Calculated properties

compound & space group & system & theory & result \\
\hline
CaLa2ZrO6 & P21/c & F substituting for O (site 3 of 3), 1 in 24 & PBEsol & calculated widest band gap in the vicinity of the Fermi level 4.096 eV; calculated ε(lowest unoccupied) − ε(highest occupied) 0.096 eV \\
Ag8In & I4/mmm & (001) surface plane, 6.2 Å film & HSEsol & calculated E_gap 0.00 eV \\